Computed values

GGA-PBE run on ordered In0.5Ga0.5N (11-20) surface (No. 160), 10.1 Å film finished: ionization energy = 5.16 eV
MACE-MPA-0+D3(BJ) (machine-learned potential) run on CuPt-ordered In0.5Al0.5P, neutral P on the Al site (PAl), 28-atom cell, from the pure elements finished: ΔE_f = 2.54 eV
HSE06@PBE run on BiSb3Se3Te3 (Cm), sheet, 1 layer finished: theoretical direct gap E_g,dir = 1.484 eV
PBE0@PBE run on ordered CdSe0.5Te0.5 (11-20) surface (No. 156), 4.5 Å film finished: EA = 3.03 eV
MACE-MPA-0 (machine-learned potential) run on HfGeO4 (No. 65), B substitutional on Ge (BGe), under -0.8% of biaxial strain in the (010) plane (on the ordered crystal's own axes), 1 in 4 finished: ΔE_sub = 0.62 eV
GGA-PBE run on ordered MgS0.5Se0.5 (11-20) surface (No. 160), 6.2 Å film finished: γ_surf = 0.51 J/m2
GGA-PBEsol run on ordered CoSi0.25Ge0.75 (010) surface (No. 8), 7.3 Å film finished: density of states N(E) averaged over approximately E_F ± 0.2 eV = 0.851 states/eV per atom
revPBE run on MoN (No. 194), Sb substitutional on Mo (SbMo) (site 2 of 2), 25% Sb finished: density of states N(E) averaged over approximately E_F ± 0.4 eV = 0.288 states/eV per atom
r2SCAN meta-GGA run on body-centered cubic Ta, neutral lattice vacancy (VTa), 32-atom cell finished: density of states N(E) averaged over approximately E_F ± 0.4 eV = 1.166 states/eV per atom
r2SCAN+rVV10 run on NiFe3B4 (No. 31) finished: net magnetization = 0.51 μB per atom
HSE06+D3(BJ) run on Rb2SnO2 (P212121), (100) surface, 8.8 Å film finished: theoretical bandgap energy = 2.34 eV
GGA-PBEsol run on Ga3AsPN (No. 4) (remark: doubtful) finished: hole effective mass m_h* harmonically averaged over directions = 0.439 m_0
GGA-PBE run on Al2GaIn2Sb5 (No. 160) (remark: without LO-TO splitting) finished: highest phonon wavenumber at q = 0 (without LO–TO splitting) = 306 1/cm
GGA-PBEsol run on Al2GaIn2As5 (010) surface (No. 8), 6.2 Å film finished: γ_surf = 0.70 J/m2
SevenNet-l3i5 (machine-learned potential) run on Sr3BaLi2Na2H12 (No. 115) finished: largest normal-mode wavenumber at the simulation cell's Brillouin-zone center = 1336 1/cm
DFT-LDA run on Y2BiO2 (I4/mmm), (101) surface, 7.4 Å film (remark: doubtful: it includes the strain energy of another functional's geometry) finished: γ_surf = 1.16 J/m2